The (100) surface of B27 titanium monosilicide (film thickness 16.1 Å) was studied in DFT-PBEsol, where its work function equals 2.97 eV. Hf$_{3}$C$_{2}$N (No. 71) was studied in DFT-PBEsol, where its volume equals 12.0 Å³/atom. The (110) surface of ZrTaC$_{2}$ (No. 123) (film thickness 4.6 Å) was studied in PW91 (remark: doubtful: it includes the strain energy of another functional's geometry), where its surface energy equals 1.63 J/m2. Within DFT-PBE, a Bi substitutional on Ti (BiTi) in a sheet of Ti$_{3}$SnS$_{8}$ (1/9 substitution) is found to have a substitution energy of 3.86 eV.